Calculated properties

Formula  Symmetry  Case  Method  Remark  E_b to the dislocation (E_b > 0 attractive), E_F − E_VBM = 0.19 eV [eV]  E_b to the dislocation (E_b > 0 attractive), E_F − E_VBM = 0.8 eV [eV]
Si  Fd-3m  Re on Si's site at the Frank partial of interstitial type, Burgers vector 1/3⟨111⟩, line along ⟨110⟩, fault plane (111), core structure: 5/7 ring, with every atom fourfold, one defect per 15.4 Å of line  HSE06 on r²SCAN geometries  the same calculation in r2SCAN missed its lab check  1.47  1.48